First-principles data

| formula | space group | system | theory | result |
|---|---|---|---|---|
| Ir2TaTi3 | Cmmm, #65 | - | r2SCAN+rVV10+SOC | density of states within about 0.2 eV of the Fermi level 0.515 states/eV per atom |
| CHf2N3Zr2 | P4/mmm, #123 | - | DFT (LDA) | density of states within about 0.2 eV of the Fermi level 0.275 states/eV per atom |
| Cu2IrNi | P4mm, #99 | - | DFT-r2SCAN | density of states within about 0.2 eV of the Fermi level 1.011 states/eV per atom; mean Fermi velocity 2.817 10⁵ m/s; Drude plasma energy (mean over directions) 5.063 eV; Drude plasma energy (in the basal plane) 5.519 eV; Drude plasma energy (along c) 3.999 eV; resistivity times mean free path, ρλ (mean over directions) 7.756 10⁻¹⁶ Ω m² |
| WV3C4 | Amm2 | on the lattice of WSi3C4 | DFT-PBEsol | density of states within about 0.2 eV of the Fermi level 0.706 states/eV per atom |
| HfNi6Ge | P-6m2 | - | SCAN+rVV10 | density of states within about 0.2 eV of the Fermi level 0.471 states/eV per atom |
| HfNiSc | P4/nmm, #129 | - | DFT (LDA) | density of states within about 0.2 eV of the Fermi level 0.965 states/eV per atom |
| LaN4Sc3 | P4/mmm, #123 | - | r2SCAN-L | density of states within about 0.2 eV of the Fermi level 0.134 states/eV per atom |
| CsTe3V | C2221, #20 | using the CsVSe3 cell parameters | r2SCAN+SOC | density of states within about 0.2 eV of the Fermi level 0.251 states/eV per atom |
| HfMgSc | P3m1, #156 | - | revTPSS | density of states within about 0.2 eV of the Fermi level 0.973 states/eV per atom; mean Fermi velocity 1.871 10⁵ m/s |
| ZrIrAuIn | F-43m | - | optB86b-vdW | density of states within about 0.2 eV of the Fermi level 0.636 states/eV per atom; mean Fermi velocity 4.709 10⁵ m/s |
| Hf3B4 | Immm | - | DFT-PBEsol | density of states within about 0.2 eV of the Fermi level 0.380 states/eV per atom |
| PV | P-6m2, #187 | - | MS2 | density of states within about 0.2 eV of the Fermi level 0.295 states/eV per atom; mean Fermi velocity 2.725 10⁵ m/s; energy relative to the NiAs type structure 26.82 meV/atom |
| IrTa7 | Pm-3, #200 | - | OFR2 | density of states within about 0.2 eV of the Fermi level 0.842 states/eV per atom |
| GaO | P63mc, #186 | - | DFT-HSE06 | density of states within about 0.2 eV of the Fermi level 0.269 states/eV per atom; mean Fermi velocity 7.823 10⁵ m/s |
| ScZrRh2 | P4/mmm | - | OFR2 | density of states within about 0.2 eV of the Fermi level 0.777 states/eV per atom |
| RuPd2NiGe2 | P-4m2 | - | DFT-HSE06 | density of states within about 0.2 eV of the Fermi level 0.481 states/eV per atom |